DFT results

Calculations on a Zn atom (bonded to 4 O at 1.92 to 2.08 Å) in InGaZnO$_4$ in the amorphous phase (pristine, quenched model 7) with DFT (r2SCAN) (remark: such values missed their lab check; a learned potential made the glass) yield a ⁶⁷Zn quadrupole coupling constant (C_Q) of 17.6 MHz and an asymmetry η$_Q$ of the quadrupole coupling tensor of 0.19.